Calculated properties

Formula	Space group	Case	Functional	Remark	Result
PtS<sub>3</sub>TeZr	P3m1, #156	-	HSE06	-	average DOS within approximately ±0.2 eV of the Fermi level 0.137 states/eV per atom
Au<sub>4</sub>Y	I4/mmm, #139	-	HSE06	-	average DOS within approximately ±0.2 eV of the Fermi level 0.352 states/eV per atom
Au<sub>2</sub>CoCuSn<sub>2</sub>	Immm, #71	-1.5% uniaxial strain along [100]	PBEsol+SOC	not the ground state	average DOS within approximately ±0.2 eV of the Fermi level 0.615 states/eV per atom; maximum local spin moment 0.788 μB; maximum on-site orbital magnetic moment (absolute value) 0.097 μB
Ta3W4Nb	Pmm2	-	WC	-	average DOS within approximately ±0.2 eV of the Fermi level 0.928 states/eV per atom